DFT results

| Formula | Symmetry | Theory | Total magnetic moment per atom [μ_B/atom] |
|---|---|---|---|
| O3PbTe | R3c, #161 | r2SCAN | 0.00 |